With PET-OMat-S (machine-learned potential), we obtain for SrScPt2Ga2 (P-3m1, No. 164) a formation energy from the elements of -0.95 eV atom⁻¹. Calculations on a substitutional beryllium impurity at the nickel site (14-fold site) in Ni2Ge (P63/mmc, No. 194) (sublattice concentration 1/24) with DFT (LDA) yield a DOS within ~0.4 eV of E_F of 0.538 states/eV per atom. Calculations on HfZrSi2 (Pmc21) with DFT-PBEsol yield a volume of 17.0 A^3/atom. With DFT-PBEsol, we obtain for a Lu5Ir2(110) slab (C2/c, No. 15) (film thickness 11.6 Å) a calculated band gap E_g of 0.00 eV. With DFT-r2SCAN, we obtain for S substituting for Se in AgCuCdSnSe4 (I-4) (1 in 20) an energy of substitution of -0.13 eV. With mBEEF, we obtain for BeHg3Te4 (Amm2, No. 38) a formation energy from the elements of -0.25 eV atom⁻¹. With DFT (LDA), we obtain for a neutral carbon monovacancy (site 2 of 3) in Ti6Cr2C3N5 (P1, No. 1) (32-atom simulation cell, with respect to the elemental phases) (remark: doubtful: it includes the strain energy of another functional's geometry) a formation energy of 0.98 eV. In the lab, undoped ZnS (2H, P63mc) shows a band gap of 3.91 eV (2 K, gap at Gamma). With GW (G0W0@HSE06), we obtain for Ti substituting for Zn in wurtzite ZnS (P63mc) (1 in 18) a calculated maximum bandgap in the neighbourhood of the Fermi energy of 2.299 eV and a calculated energy gap between occupied and unoccupied states of 1.485 eV. Calculations on a Ca2YAg(110) slab (P4mm, No. 99) (film thickness 12.9 Å) with MGGAC yield a work function Φ of 2.98 eV. With DFT-HSE06, we obtain for neutral antisite hafnium on the zirconium sublattice in Hf3Zr3PdSb2 (P31m, No. 157) (27-atom simulation cell, with respect to the elemental phases) (remark: doubtful: it includes the strain energy of another functional's geometry) a formation energy of 0.33 eV. Calculations on Zr3Fe2Au (P4/mmm, No. 123) with MACE-MPA-0 (machine-learned potential) (remark: without LO-TO splitting) yield a highest optical phonon frequency at Γ of 203 cm-1. With DFT-PBEsol, we obtain for BaAg7Zn5 (Cm, No. 8) a DOS within ~0.4 eV of E_F of 0.372 states/eV per atom. With DFT-HSE06, we obtain for Ti2Rh9Zn (P4/mmm, No. 123) a DOS within ~0.4 eV of E_F of 0.591 states/eV per atom. With DFT-HSE06, we obtain for a Mg4IrPtAl2(11-20) slab (P-6m2, No. 187) (film thickness 6.5 Å) a calculated band gap E_g of 0.00 eV. With HISS+SOC, we obtain for a sheet of WTe2 (P-6m2) (2 layers) a valence band maximum below the vacuum level of 4.68 eV. Calculations on a substitutional sulfur impurity at the oxygen site (next to 3 Ga) in ScInGa2O6 (Cm, No. 8) (sublattice concentration 1/18) with DFT-PBEsol yield an energy of substitution of 1.76 eV.